Computed values

| Formula | Space group | Method | Remark | CBM effective mass [mₑ] |
|---|---|---|---|---|
| Cs2PoBr5Cl | I4mm, #107 | DFT (LDA) | - | 0.46 |
| Be2Zn3S2Se3 | R3m, #160 | DFT-HSE06 | - | 0.22 |
| K2GaCl5 | I4mm, #107 | DFT-PBEsol | - | 0.59 |
| Mg3GeC2N6 | C2/m, #12 | DFT (LDA) | - | 0.77 |
| SrCdO2 | R-3m, #166 | DFT-PBEsol | - | 0.26 |
| Na4ZnAs2 | R-3m, #166 | MS2 | - | 0.18 |
| CuZnHgBS4 | I-4 | mBJ | - | 0.28 |
| RbRhSe2 | R3m, #160 | MS1 | - | 0.37 |
| In2Ga2AlAs2Sb3 | Cm, #8 | DFT-HSE06 | - | 0.05 |
| InGaAlP3 | P3m1 | SCAN+rVV10 | - | 0.15 |
| Ba2AlAsO6 | Fm-3m, #225 | DFT-PBEsol | - | 0.17 |
| NaLaTi2O6 | C2/m, #12 | DFT-PBEsol | - | 1.89 |
| AgZnAlS3 | Cm, #8 | r2SCAN+D4 | - | 0.22 |
| K2V2Br5Cl | Amm2 | DFT-r2SCAN | not the ground state; doubtful | 1.01 |
| Ga4Al3As7 | R3m, #160 | DFT-r2SCAN | - | 0.09 |
| In2Ga3BP6 | Pmm2 | DFT-HSE06 | - | 0.41 |
| MgAg2Te2 | P-3m1, #164 | DFT-r2SCAN | doubtful | 0.22 |
| In2Ga3N5 | Imm2 | DFT-HSE06 | - | 0.14 |
| RbNaOsO4 | I-4 | DFT-PBEsol | - | 2.93 |
| Mg4ZnTe5 | I-4m2, #119 | DFT-r2SCAN | - | 0.21 |
| ScSbSeTe2 | C2/m, #12 | DFT (LDA) | - | 0.68 |
| Cd5SeTe4 | I-4, #82 | DFT (LDA) | - | 0.04 |
| ScYO4 | Cm, #8 | DFT-PBEsol | doubtful | 1.69 |
| MgHgZn2S4 | R3m, #160 | DFT-PBEsol | - | 0.14 |
| Ga2Al3P3As2 | R3m | TASK | - | 0.37 |
| Hf2Se4I3Br | P1, #1 | BEEF-vdW | - | 1.01 |
| LuAlTa2O8 | Cmmm, #65 | DFT-r2SCAN | doubtful | 1.35 |
| MgTiRhIn | F-43m, #216 | GLLB-SC | - | 1.15 |
| Al2Ge4O11 | P-1, #2 | DFT-PBEsol | - | 0.42 |
| K2InScS4 | P-3m1, #164 | DFT-PBEsol | - | 0.90 |
| AlNbO4 | Pnc2, #30 | DFT (LDA) | doubtful | 3.08 |
| rocksalt CsF | - | DFT-r2SCAN | - | 0.42 |